First-principles data

## RuCuGa2 intermetallic (space group Cmme)
DFT (r2SCAN) results
average net Bader charge per Ru atom: -0.62 e
average net Bader charge per Cu atom: -0.09 e
average net Bader charge per Ga atom: 0.35 e

## AuSn intermetallic (space group Fddd)
DFT (r2SCAN) results
average net Bader charge per Au atom: -0.74 e
average net Bader charge per Sn atom: 0.74 e

## HgCdS2 (mercury cadmium sulfide) (space group Pna2_1)
r2SCAN+rVV10 results
average net Bader charge per Hg atom: 0.60 e
average net Bader charge per Cd atom: 0.94 e
average net Bader charge per S atom: -0.77 e

## Ca8Au2Zn intermetallic (space group Cm)
DFT (r2SCAN) results
average net Bader charge per Ca atom: 1.11 e
average net Bader charge per Au atom: -3.13 e
average net Bader charge per Zn atom: -2.62 e

## Bi2ScInO6 (bismuth scandium indium oxide) (space group R3)
DFT (r2SCAN) results
average net Bader charge per Bi atom: 1.91 e
average net Bader charge per Sc atom: 2.10 e
average net Bader charge per In atom: 1.95 e
average net Bader charge per O atom: -1.31 e

## Mg2Au6Al intermetallic (space group P4_2/mnm)
DFT (r2SCAN) results
average net Bader charge per Mg atom: 1.65 e
average net Bader charge per Au atom: -0.88 e
average net Bader charge per Al atom: 1.97 e

## SrCuCmS3 (space group Cmcm)
DFT (r2SCAN) results
average net Bader charge per Sr atom: 1.56 e
average net Bader charge per Cu atom: 0.39 e
average Bader charge of Cm: 1.81 e
average net Bader charge per S atom: -1.25 e

## Sr5In2 (space group Ibam)
DFT (r2SCAN) results
average net Bader charge per Sr atom: 1.15 e
average net Bader charge per In atom: -2.87 e